According to PBEsol ΔSCF on r2SCAN geometries, an N atom (bonded to 5 Ti at 2.04 to 2.15 Å; 3.5 Å from the defect's centre; in the electrode's outer plane) at Si on Hf's site (3.1 Å into the amorphous HfO2 from the electrode's outer plane) in a stack of amorphous HfO2 between TiN(001) electrodes with 5.2 more O per nm² (remark: atoms' shifts narrowly missed their lab check; one small model of the interface; the stack has a lower, rebuilt form) has a XPS binding-energy shift of N 1s from the same atom's defect-free value of -0.19 eV, a N 1s ΔBE, initial-state part (with defect minus without, same atom) of -0.22 eV and a final-state (screening) contribution to the N 1s binding energy shift relative to the same atom in the defect-free structure of 0.03 eV.
At the r²SCAN level, the fcc Au(111) / bcc W(110) junction (bottom-to-top order, commensurate at 14:15 surface unit cells, ≤1.3% strain, close-packed directions aligned) (remark: this method missed its lab check; an idealized interface) shows a work of adhesion between bottom Au and top W of 3.21 J m-2.
According to r2SCAN-D4/SMD//B3LYP-D4, aqueous Si-O scission with H3PO4 as the etching species (Si(OH)3-OSiH3 cluster for SiO2) (1 M etchant, 3 more waters treated explicitly, associative channel, distinct from the lowest-lying path found) (remark: this method missed its lab check) has a ΔG‡ at 25 °C (maximum rise in G from the reactants or any prior minimum) of 73.8 kJ mol⁻¹.
According to HSE06 on r2SCAN geometries, an In atom (bonded to 5 O at 2.05 to 2.19 Å) in low-density a-InGaZnO4 (ρ = 5.24 g/cm³) (quenched, defect-free, sample ID 4) (remark: such values missed their lab check, which had only other elements; a learned potential made the glass) has a C_Q (e²qQ/h) of ¹¹⁵In of 174 MHz.
According to transition-state theory on optB88-vdW//r2SCAN+rVV10 (no better than guessing on published processes), the initial uptake of trimethylaluminium after the inhibitor bis(dimethylamino)dimethylsilane (100 Pa; a full layer wherever it stays) on clean (110) surface of tungsten in comparison with amorphous SiO2 bearing 4.1 OH per square nanometer (precursor partial pressure 10 Pa) (remark: r2SCAN+rVV10 missed its lab check on sticking probabilities; first steps on ideal surfaces, not a film's selectivity; one patch of a glass that a learned potential made; the limits are for a further step that takes 1 s or no time; the slab has a lower form; this approach missed its lab check on selectivity; uptake on SiO2 is rough; uptake on W(110) is rough) has a lower limit of log_10[R_uptake(W(110))/R_uptake(SiO2)] at 150 °C of -12.6, a lower limit of log_10[R_uptake(W(110))/R_uptake(SiO2)] at 250 °C of -5.9, a lower limit of log_10[R_uptake(W(110))/R_uptake(SiO2)] at 350 °C of -5.0, an upper bound on log10 of the uptake-rate ratio, W(110) to SiO2, at 150 °C of 4.9, an upper bound on log10 of the uptake-rate ratio, W(110) to SiO2, at 250 °C of 4.0 and an upper bound on log10 of the uptake-rate ratio, W(110) to SiO2, at 350 °C of 3.3.
According to HSE06-D3(BJ)//r2SCAN+rVV10, the reaction [C5H7O2]* + Hf(NEtMe)4 → NEtMe* + [C5H7O2]Hf(NEtMe)3* (Hf(NEtMe)4 = tetrakis(ethylmethylamido)hafnium) at a full inhibitor layer of acetylacetone (enol) (bound by Hacac + OH* → C5H7O2* + H2O; 3.3 per nm²) on a-HfO2 with an OH site density of 6.7 sites/nm² (simulation cell cross-section 1.19 nm²) (remark: not checked against measurements; a higher saddle may lie on the way; an unconfirmed saddle; crowded by its periodic images; one patch of a glass that a learned potential made) has an energy barrier with respect to the adsorbed state of 2.66 eV.
According to r2SCAN-D4//PBE0-D3(BJ), the gas-phase reaction B(NH2)2(NMe2) → B(NH2)(NMe2) + NH2 (remark: not checked against measurements) has a ΔH_diss(298 K) of the bond of 481.8 kJ mol⁻¹.
At the one-shot HSE06 on r2SCAN+rVV10 orbitals and geometries level, a (100) slab in vacuum with 8 cation layers cleaved from bulk α-PbO2-type TiO2 (space group Pbcn) (orientation given in the axes of a 4.5 × 5.5 × 4.9 Å cell, both faces clean) (remark: not checked against measurements; the k-mesh can miss a band edge) shows an ionisation energy (mean of both faces) of 8.84 eV.
At the r²SCAN level, NiAl (nickel monoaluminide) (Pm-3m, cubic) (stretched along [111] with all other stress components relaxed to a constant 2 GPa hydrostatic tension, stress and strain in excess of their hydrostatic values) shows an enthalpy change ΔH at a tensile strain of 1% of 1.1 meV per atom, an enthalpy change ΔH at a tensile strain of 2.5% of 6.5 meV per atom, an enthalpy change ΔH at a tensile strain of 5% of 24.1 meV per atom, an enthalpy change ΔH at a tensile strain of 7.5% of 50.2 meV per atom and an enthalpy change ΔH at a tensile strain of 10% of 82.5 meV per atom.
According to r2SCAN+rVV10, the reaction CH3* + H* → CH4(g) (recombinative desorption) at two bonded surface atoms (Ga-CH3 and As-H) on otherwise clean GaAs(110) (1.35 nm² cell) (remark: this method missed its lab check on barriers; a higher saddle may lie on the way) has a reaction barrier of 1.54 eV and a backward barrier from the adsorbed products of 1.87 eV.
According to rev-vdW-DF2, the elementary step cyclo[CCH2CH2CH(O)CHCH2CH2CH]* → cyclo[CCH(O)CH2CH2CCHCH2CH2]* + H* on the Rh(211) surface (remark: not checked against measurements) has a ΔE_rxn (species adsorbed separately) of -0.33 eV.
According to PBE0-D3(BJ)//ωB97X-D3(BJ), the gas-phase dissociative electron attachment e⁻ + aniline → C6H6N⁻ (SMILES [NH]c1ccccc1) + H (remark: not checked against measurements) has a thermochemical onset at 0 K of 2.28 eV.
According to HSE06, F adatom defect on a suspended 1T-ZrSe2 monolayer (remark: depends on the cell's size; the carrier is lower when delocalised; the same atoms are lower as another defect; such values missed their lab check) has an E(+1/0) - E_VBM of -0.10 eV, an E_CBM - E(+1/0) of 1.30 eV and a defect level ε(+1/0) with respect to the vacuum level of -6.28 eV.
According to HSE06-D3(BJ)//r2SCAN+rVV10, the etch step (*O)3SiF + PF5(g) → (*O)2SiF2 + *OPF4 (PF5 breaking the Si-O back bond) on OH-functionalized amorphous SiO2 at 4.1 OH/nm² (attack on the 1.61 Å bond of the Si with pre-reaction bonds to F (1.56 Å) and O (1.61, 1.62, 1.63 Å), in a cell of 1.45 nm²) (remark: not checked against measurements; one patch of a glass that a learned potential made; one site of one small amorphous model; the surface is metastable, as it has a lower form) has a reactant adsorption energy (negative if bound) of -0.69 eV, a reaction energy from separated reactants to product of -0.09 eV and a reaction energy at the most favourable site found (product relative to separated reactants) of -1.79 eV.
At the HSE06 level, the Si_Hf substitution in the TaN(001)/amorphous HfO2/TaN(001) sandwich containing 4.8 extra O per nm² (mixed N/O site (1 N, 6 O), 3.0 Å from the electrode's outermost plane at interface 1, 8.0×10¹³ cm⁻²) (remark: one site in one model) shows a number of electrons transferred from the defect to the electrode (Bader) of -0.06 and a net atomic charge of Si from Bader analysis of 3.29 e.
According to RPBE//r2SCAN+rVV10, the reaction AsH3(g) → AsH2* + H* (dissociative adsorption) at the two atoms of one dimer (bare Si and bare Si) on clean Si0.5Ge0.5(001)-2×1, strained to the lattice of Si (−2.0%) (2.36 nm² cell) (remark: not checked against measurements; one random arrangement of the alloy) has an adsorption energy before reaction (negative if bound) of -0.43 eV and a reaction energy relative to the separated reactants of -1.73 eV.
At the PW6B95-D3(BJ)//ωB97X-D3(BJ) level, the product complex of the gas-phase ligand exchange TiCl4 + AlH3 → TiHCl3 + AlH2Cl (singlet) (remark: not checked against measurements) shows a H_rel (298 K, separated reactants as zero) of -92.3 kJ mol⁻¹.
At the transition-state theory on r2SCAN+rVV10 level, the reaction HfCp(NMe2)3 → C11H22HfN3* + H* (by C-H scission; HfCp(NMe2)3 = (cyclopentadienyl)tris(dimethylamido)hafnium) at a full inhibitor layer of N,N-dimethylaniline (bound by PhNMe2 → C8H10N* + ½ H2; 1.9 per nm²) on bare Ru(0001) (1.57 nm² cell, gas at 10 Pa) (remark: not checked against measurements; a product has no bond to the surface, and might desorb; with estimated vibrations) shows a log10 of the backward rate constant (s⁻¹) at 250 °C of 7.6.
According to RPA@PBEsol on r2SCAN+rVV10 geometries, a bilayer of MoSSe (S-Mo-Se from the bottom) on WSe2 midway between AbA BaB and AbA CbC stacking (stacking notation starts at the bottom, capitals mark anions, common in-plane lattice imposed on the layers) (remark: not checked against measurements; sensitive to the layer spacing, which this method didn't relax) has an energy relative to AbA BaB stacking of 22.31 meV per unit cell.
According to PBE0-D3(BJ)//ωB97X-D3(BJ), the gas-phase electron-impact dissociative ionization TaO(OH)3 + e⁻ → O⁺ + Ta(OH)3 + 2e⁻ (remark: not checked against measurements) has a thermochemical onset at 0 K of 21.85 eV.
At the HSE06 ΔSCF on r2SCAN geometries level, a vacancy of Al next to a vacancy of N in wurtzite AlN (P63mc) (charge 0, atom: Al with 3 N at 1.80 to 1.82 Å, 2.3 Å from the defect) (remark: such values missed their lab check, which had only other elements) shows a ΔE_B(Al 2p) relative to the perfect crystal of 1.17 eV.
At the scalar-relativistic r2SCAN level, the Fe + Ga system (two neutral atoms in free space) (stationary Fe atom bombarded by Ga at the stated lab energy, classical treatment, repulsive wall only, lowest state found) (remark: not checked against measurements) shows an elastic stopping cross section at 225 eV of 392 eV Å², an elastic stopping cross section at 675 eV of 727 eV Å², an elastic stopping cross section at 2249 eV of 1260 eV Å² and an elastic stopping cross section at 6746 eV of 1950 eV Å².
At the r²SCAN level, an O atom (bonded to 2 Ga and 1 Zn; 3.39 Å from the defect) at interstitial H (charge -1; as H on metal; nearest metals Zn at 1.6 Å, Zn at 1.8 Å, Zn at 2.8 Å, Zn at 3.2 Å and Ga at 3.3 Å) in amorphous oxide of Ga and Zn in the atomic ratio 1:2 (remark: such values missed their lab check; a learned potential made the glass; usually not the lowest form at this charge; includes a lasting rearrangement of the glass) shows a ¹⁷O NMR quadrupolar coupling parameter C_Q of 4.49 MHz and a quadrupolar asymmetry parameter η_Q of 0.33.
At the ωB97M-V//PBE0-D3(BJ) level, the gas-phase reaction Hf(MeCp)H3 → Hf(MeCp)H2 + H (remark: not checked against measurements) shows a ΔH_diss(298 K) of the bond of 334.7 kJ mol⁻¹, a ΔG_rxn at 298 K and 1 bar of 296 kJ mol⁻¹, a ΔG_rxn at 500 K and 1 bar of 269 kJ mol⁻¹ and a ΔG_rxn at 700 K and 1 bar of 242 kJ mol⁻¹.